First-principles data

formula; space group; case; theory; remark; result
ZnGaInO4; P2/m; vacant O site (Va_O), Ga and Zn ordered in rows, charge +1, spin 1/2, on the O site with 3 In and 1 Zn at a mean 2.12 Å, about Cs symmetry, nucleus: O with 1 Zn at 2.03 Å and 3 In at 2.13 to 2.19 Å, 3.94 Å from the atom with the most spin; r2SCAN on HSE06 geometries; "this charge is never the stable one; in a test radical the isotropic part was over 25% off the all-electron value"; "Fermi contact hyperfine coupling a_iso of ¹⁷O -66.9 MHz; axial component of the ¹⁷O hyperfine tensor, (A∥ − A_iso)/2 -9.75 MHz"
rhombohedral TiBaO3; -; Mo-for-Ti substitution (Mo_Ti); DD-RSH-CAM; this charge state isn't settled; "minimum Mo–O interatomic distance in charge state -4 2.09 angstrom; off-center distance of the Mo dopant, charge state -4 0.18 angstrom"
an Al vacancy near the interface of pseudomorphic Al0.5Ga0.5N on GaN(0001); -; 1.6 Å into the Al0.5Ga0.5N from interface 1, the Ga face, (0001), of GaN against Al0.5Ga0.5N, at a site bonded to 4 N; HSE; "one site in one model; a broken-symmetry spin state"; "net magnetic moment (spin only) in charge state +1 0.00 μ_B; minimum N–N distance across the vacancy (q = +1) 3.52 angstrom; largest Hirshfeld atomic magnetic moment, on N, in charge state +1 0.76 μ_B"
inward diffusion of H at the Mo(111) surface; -; the most weakly bound atom of an adsorbed layer of 9.7 H atoms/nm² (5 per cell), with the others left on the surface, from its most stable site up to 2.15 Å deep to that 2.15 to 4.3 Å deep; r2SCAN+rVV10 on rescaled rev-vdW-DF2 geometries; not checked against measurements; overall electronic energy barrier (w/o ZPVE) 0.18 eV
SiCl* on Si/Ti-terminated Ti5Si3(0001); -; cell cross-section 1.44 nm^2; r2SCAN+rVV10//rev-vdW-DF2; "not checked against measurements; run without spin, with rev-vdW-DF2's change with spin added; the program warned about an electronic state"; "coverage-dependent average formation energy per adsorbate, θ = 0.7 nm⁻², relative to SiH4, HCl and H2 in the gas phase -1.73 eV; coverage-dependent average formation energy per adsorbate, θ = 2.1 nm⁻², relative to SiH4, HCl and H2 in the gas phase -1.75 eV; coverage-dependent average formation energy per adsorbate, θ = 11.1 nm⁻², relative to SiH4, HCl and H2 in the gas phase -1.14 eV"
baddeleyite (ZrO2); -; F-Y pair (F_O–Y_Zr), charge -1, spin 1/2, on the O site with 3 Zr at a mean 2.09 Å, about C1 symmetry, nucleus: Zr with 7 O at 2.05 to 2.30 Å, 3.31 Å from the atom with the most spin; r2SCAN on HSE06 geometries; "hardly checked against measurements for such a metal; much of the isotropic part may be the PAW potential's error; the isotropic part is numerically unsure by about 3 MHz; the orbital term is left out, and may be large; the isotropic part lacks core polarization; in a test radical the isotropic part was over 25% off the all-electron value"; ⁹¹Zr isotropic hyperfine coupling constant 11.8 MHz
the reaction Si2H6* → SiH3SiH2* + H* on Ir(111) precovered with 2.5 Me-amd per nm²; -; 1.61 nm² cell, Me-amd: N,N'-dimethylacetamidinate; harmonic transition-state theory on RPBE//rev-vdW-DF2; "the saddle is mainly another motion than the bond's breaking; further bonds break past the saddle"; common logarithm of the reaction probability per surface collision from the gas phase at 300 °C, layer blocking not included -13.1
HfZrO4; Pc; Fe on Hf's site, net spin 4 μB at charge +2 and 5 μB at charge +1, in a metastable form at charge +2; HSE; "the same atoms are lower as another defect; may be a broken-symmetry spin state; the spin is unsure; the host also self-traps holes; such energies were too low in their lab check"; E_abs for hole photoemission to the valence band from q = +2 (vertical) 1.61 eV
amorphous SiO2 sandwiched between TaN(001) electrodes with 4.0 additional O atoms/nm²; -; "Si atom (bonded to 3 O at 1.63 to 1.65 Å and 1 N at 1.69 Å; bonded to the added N; 2.9 Å into the amorphous SiO2 from the electrode's outer plane) at interstitial N (2.0 Å into the amorphous SiO2 from the electrode's outer plane) in a stack"; PBEsol ΔSCF on r2SCAN geometries; "atoms' shifts narrowly missed their lab check; one small model of the interface; atoms move off their sites; the frozen core made Si's shifts 12% too large in test molecules"; "Si 2p CLS vs. the same atom with the defect absent -0.88 eV; Si 2p binding-energy shift excluding final-state screening, vs. the same atom with no defect -0.50 eV; final-state component of the Si 2p CLS vs. the same atom in the defect-free cell -0.38 eV"
sinoite (Si2N2O); -; Bi-for-Si substitution (Bi_Si), spin magnetic moments of 1 and 0 μB in charge states 0 and -1, respectively; HSE; such barriers missed their lab check, and real ones can be far lower; "classical hole-capture energy barrier from the crossing of the configuration-coordinate curves, initial charge -1 0.84 eV; Marcus-theory energy barrier to hole capture, initial charge -1 0.44 eV"
amorphous Ga-Zn oxide (Ga:Zn = 1:5); -; "Zn atom (with a share of the trapped electrons; neighbours O at 1.92, 1.97 and 2.11 Å; nearest metal Zn at 2.38 Å; 1.75 Å from the defect) at an O vacancy (charge 0; the missing O was bonded to 4 Zn; nearest metals Zn at 1.6 Å, Zn at 1.7 Å, Zn at 1.9 Å, Zn at 2.4 Å and Zn at 3.1 Å)"; r²SCAN; "such values missed their lab check; a learned potential made the glass"; "⁶⁷Zn NQCC (C_Q) 20.1 MHz; quadrupolar asymmetry parameter η_Q 0.22"
regular Si-Si bond decorated with 2 H near the Si(001)/Si4O5N2 interface; -; distance from interface 1 into the Si: 1.0 Å; r²SCAN; "one site in one model; a metastable level in HSE06; its rebonding leaves an atom further out short of a bond; the defect moves or rebonds away from this site; the same calculation in HSE06 missed its lab check"; defect level (+2/+1) above E_V of silicon 0.31 eV